{"formula": "the reaction CH3NCH2* + O* → CH3NCH* + OH* on Mo(321)", "xc": "optB88-vdW//rev-vdW-DF2", "remark": "the same calculation in rev-vdW-DF2 missed its lab check", "activation energy Ea (reference: reactants adsorbed separately) [eV]": 1.40}
{"formula": "reaction Ru(dmpd)* + O* → Ru(CH3C(CH)CHC(CH2)CH3)* + OH* on Ru(10-15)", "case": "dmpd: 2,4-dimethylpentadienyl", "xc": "RPBE//rev-vdW-DF2", "activation energy Ea (reference: reactants adsorbed separately) [eV]": 1.92}